Computed values

Crystal; Space group; System; Method; Remark; Result; lab value
lonsdaleite Si; -; (10-10) in-plane biaxial strain of +1%, no out-of-plane cell relaxation; DFT (PBEsol); doubtful: the gap is so narrow that the bands may be inverted; hole mass (harmonic mean over directions) 0.258 m_e; unstrained Si (phase not stated): hole mass = 0.16 m_e (smallest effective mass)
Al2CuNi; Imm2; uniaxially strained by -0.5% along [001]; DFT (PBE); -; "density of states within about 0.2 eV of the Fermi level 0.381 states/eV per atom; mean Fermi velocity 6.647 10⁵ m/s"; -
Rb2SBr3I3; R3m; [0001]–[1-100] shear strain: +4.5%; DFT (PBEsol); doubtful; hole mass (harmonic mean over directions) 0.784 m_e; -
CaTeO4; P6222; -; MACE-MPA-0 (machine-learned potential); -; "shear modulus (Hill average) 17.20 GPa; Young's modulus (Hill average) 46.53 GPa; elastic constant C11 92.15 GPa; elastic constant C12 36.53 GPa; elastic constant C13 29.24 GPa; elastic constant C33 98.98 GPa"; -
NaAlSiO4; P63; -; DFT (LDA); doubtful: it includes the strain energy of another functional's geometry; energy of formation -3.0 eV per atom; NaAlSiO4 (nepheline, P63): formation enthalpy = -497 kcal/mol, or -3.079 eV/atom (298 K)
CaTiAsI; Pmm2; -; DFT (PBEsol); -; "lattice constant a 4.362 Å; lattice constant b 4.916 Å; lattice constant c 5.698 Å; density 3.938 g/cm³; mean distance to the nearest neighbour 2.646 Å"; -
Ga6Se5S; -; two-dimensional structure; GLLB-SC; -; mean electron mass 0.19 electron masses; -
Zn4MgS5; R3m; -; SevenNet-l3i5 (machine-learned potential); -; "shear modulus (Hill average) 26.67 GPa; Young's modulus (Hill average) 70.58 GPa; elastic constant C11 109.4 GPa; elastic constant C12 47.98 GPa; elastic constant C13 41.44 GPa; elastic constant C33 119.0 GPa"; -
NbSSe; -; two-dimensional structure, +1.5% in-plane uniaxial strain perpendicular to the shortest lattice vector; DFT (PBE); -; "density of states within about 0.2 eV of the Fermi level 0.907 states/eV per atom; energy relative to the unstrained cell 2.081 meV/atom; uniaxial stress, positive in tension 1.278 N/m"; -
Cd5SeTe4; R3m; -; bond-order (force field); without LO-TO splitting; top optical phonon 208 cm⁻¹; -
CoFe6; C2/m; -; PET-OMat-S (machine-learned potential); -; bulk modulus 143 GPa; -
Al2CuAg; P4mm; uniaxially strained by -1.5% along [100]; EAM (force field); -; "energy relative to the unstrained cell 1.117 meV/atom; uniaxial stress, positive in tension -1.563 GPa"; -